{"compound": "zircon (ZrSiO4)", "system": "P_Si–N_O center, charge +1, Cs symmetry, atom: the defect's P, with 3 O and 1 N as neighbours", "method": "r2SCAN meta-GGA", "Einstein frequency along the stiffest axis (all other atoms fixed) [cm⁻¹]": 779, "single-atom vibrational frequency along the axis of intermediate stiffness with all other atoms frozen [cm⁻¹]": 693, "lowest principal Einstein frequency of the atom with the rest of the lattice held fixed [cm⁻¹]": 660}
{"compound": "Si(111), with one Br on each top Si atom", "system": "etch step (*Si)3SiBr + Cl(g) → Si-Cl-Si, with the radical bridging the two atoms whose bond has parted (Cl• breaking the Si-Si back bond), 1.15 nm² cell", "method": "rev-vdW-DF2//r2SCAN+rVV10", "remark": "r2SCAN+rVV10 missed its lab check on barriers; a higher saddle may lie on the way; a lower path may exist; any barrier to the etchant's arrival is left out; semilocal DFT tends to lower or remove radicals' barriers; the saddle covers only a later part of the step; without the halogen atom's spin-orbit coupling", "energy of the transition state relative to the isolated reactants [eV]": 0.38}
{"compound": "amorphous In-Ga oxide (In:Ga = 1:2)", "system": "Ga atom (bonded to 4 O at 1.81 to 1.87 Å), defect-free, quenched sample 8", "method": "r2SCAN meta-GGA", "remark": "such values missed their lab check; a learned potential made the glass", "C_Q (e²qQ/h) of ⁷¹Ga [MHz]": 20.3, "EFG asymmetry parameter η": 0.36}
{"compound": "an adlayer of MeCp on Si-terminated HfSi(210) (axes b < c < a)", "system": "2.14 nm² cell", "method": "RPBE//rev-vdW-DF2", "remark": "not checked against measurements; a forced packing, past saturation", "average formation energy per adsorbate with respect to CH4 and H2 gases, 4.2 adsorbates/nm² [eV]": 7.99}
{"compound": "otherwise H-covered 4H-SiC(0001) with bilayer steps", "system": "reaction SiH3CH3(g) → SiH2CH3* + H* (dissociative adsorption) at two neighbouring atoms of a step's edge (bare C and bare C), 2.62 nm² cell", "method": "HSE06-D3(BJ)//r2SCAN+rVV10", "remark": "not checked against measurements", "adsorption energy before reaction, E(adsorbed) − E(separated) [eV]": -0.39, "energy change on going from the separated reactants to the product [eV]": -4.21}
{"compound": "gaseous [CuF]2", "system": "name: copper monofluoride dimer", "method": "G0W0@ωB97X-D3(BJ)//ωB97X-D3(BJ)", "remark": "not checked against measurements", "ionization energy of occupied level 13, counted from the highest, degenerate levels grouped [eV]": 35.5}
{"compound": "Al4 As1 Sb3", "space_group": "No. 215", "system": "Ge_As center, atomically ordered alloy, each species in equilibrium with its pure elemental phase", "method": "r2SCAN+rVV10 with HSE06 band edges", "remark": "not checked against measurements", "midgap formation energy [eV]": 1.34, "lowest-formation-energy charge state at midgap [e]": -1}
{"compound": "surface decomposition of Si2Cl6* to SiCl2SiCl3* + Cl* on the Si termination of Mo5Si3(110)", "method": "optB88-vdW//rev-vdW-DF2", "remark": "not checked against measurements", "reaction energy for separately adsorbed reactants and products [eV]": -1.94}
{"compound": "reaction Si3H8* → SiH3SiHSiH3* + H* on Si-terminated PtSi(011) (axes b < a < c) precovered with 4.4 PF3 per nm²", "system": "surface cell area 1.58 nm²", "method": "harmonic transition-state theory on optB88-vdW//rev-vdW-DF2", "remark": "the same calculation in rev-vdW-DF2 missed its lab check on clean surfaces' barriers; the layer has a lower arrangement that the search missed; the search may have missed a lower arrangement of the layer; may be too fast, as any rise to the separated fragments isn't counted", "log10(k1/s⁻¹), forward step, T = 200 °C": 8.2, "log10(k1/s⁻¹), forward step, T = 300 °C": 8.6, "log10(k1/s⁻¹), forward step, T = 400 °C": 9.0, "log10 of the reactive sticking coefficient at 300 °C, neglecting site blocking by the layer": -1.8}
{"compound": "Al-doped wurtzite CdSe (P6₃mc) with Al on 2.78% of the Cd sites (4.9×10²⁰ cm⁻³)", "system": "periodically repeated neutral impurity, at the pure host's r2SCAN+rVV10 lattice constants, SOC not included", "method": "LAK on r2SCAN geometries", "remark": "the same calculation in HSE06 missed its lab check", "calculated ΔEg (undoped host, same electron density, jellium background) [eV]": -0.003, "optical band gap widening (undoped host, same electron concentration, jellium background) [eV]": 1.157, "Drude effective mass of the pure host with as many conduction electrons on a homogeneous positive background [m_e]": 0.337, "unscreened plasma energy Ep of the undoped host with an equal conduction-electron density on a uniform positive background [eV]": 1.41}
{"compound": "zinc-blende gallium monoarsenide", "space_group": "No. 216", "system": "Zn_Ga–Si_Ga center, charge state 0, Cs symmetry", "method": "RPBE at r2SCAN's lattice", "average Si–As bond length (4 bonds of the defect Si, 64-site supercell, single k-point) [Å]": 2.392}
{"compound": "InGaZnO4 (amorphous)", "system": "Ga atom (bonded to 4 O; 2.92 Å from the defect) at an O vacancy (charge +2; the missing O was bonded to 2 Ga and 1 Zn; nearest metals Zn at 2.1 Å, Ga at 2.4 Å, Zn at 2.9 Å, Ga at 2.9 Å and In at 3.1 Å)", "method": "HSE06 on r2SCAN geometries", "remark": "such values missed their lab check; a learned potential made the glass", "C_Q (e²qQ/h) of ⁷¹Ga [MHz]": 19.1}